Calculated properties

[PBEsol] FeGa2Nb2 [P4/mbm]: net magnetic moment μ = 0.39 μB/atom
[HSE06] Cu2Na4PSb [Amm2]: calculated direct band gap = 1.330 eV
[PBEsol] CoFe4Mn2Ni5 [Pmm2]: lowest ω_opt(Γ) (< 0 if imaginary) = 54.49 cm⁻¹
[r2SCAN] Br6GaY [Fm-3m]: average electron effective mass = 0.28 m_e
[r2SCAN] CdO6PtSr3 [C2/c], on the lattice of Sr3CuPtO6: calculated band-gap energy = 2.84 eV
[MACE-MPA-0 (machine-learned potential)] Ca2Mg2Se5Sn [I4mm]: bulk modulus K = 49 GPa
[PET-OMat-S (machine-learned potential)] Al3Fe2Pt [P4/mmm], +2% uniaxial strain along [100]: V/N = 12.7 A^3/atom
[HSE06] VMo4S4Se6 [P3m1]: maximum local spin moment = 1.230 Bohr magnetons
[rSCAN] lutetia [R-3c]: calculated direct band gap = 4.600 eV [measured: Lu2O3 (Ia-3): band gap 5.5 eV]
[r2SCANh] Li2MgSiTe4 [I-42m]: calculated direct band gap = 2.372 eV
[SevenNet-l3i5 (machine-learned potential)] Y4Zn3In [R-3m]: V/N = 24.0 A^3/atom
[OFR2] Al3Ga4N4As3 [Imm2]: calculated band-gap energy = 0.00 eV
[GFN1-xTB (tight binding)] Ga2AlAs3 [I-4m2], +1.2% biaxial strain in the (001) plane (remark: without LO-TO splitting): highest Γ-point phonon frequency = 326 cm⁻¹
[PBEsol] RbAlAsH [P63mc], on the lattice of RbAlPH: average electron effective mass = 0.45 m_e
[B3LYP] AlAs4B3 [Amm2]: calculated band-gap energy = 1.86 eV
[GAM] AgAu3Pd4V4 [C2]: D(E) averaged from about 0.4 eV below to about 0.4 eV above E_F = 0.870 states/eV per atom, maximum local spin moment = 0.000 Bohr magnetons